{"compound": "α-cristobalite SiO2(101) with a single-silanol density of 4.9 nm⁻²", "system": "reaction Zn-O-H* + AlMe3 → Zn-O-AlMe2* + CH4 (next cycle's ligand exchange; following O-H* + ZnMe2 → O-ZnMe* + CH4 and then O-ZnMe* + H2O → O-Zn(OH)* + CH4; the grafted Zn is bonded to one O and one OH of the surface), calculated in a cell of 1.63 square nanometers", "method": "HSE06-D3(BJ)//r2SCAN+rVV10", "calculated gap of the thin slab with its surface states (before the step) [eV]": 6.74, "highest occupied level of the slab (before the step, relative to vacuum) [eV]": -8.38, "lowest unoccupied level of the slab (before the step, relative to vacuum) [eV]": -1.64, "calculated gap of the thin slab with its surface states (at the transition state) [eV]": 5.56, "calculated gap of the thin slab with its surface states (after the step, with any gaseous product gone) [eV]": 5.42, "highest occupied level of the slab (after the step, with any gaseous product gone, relative to vacuum) [eV]": -7.08}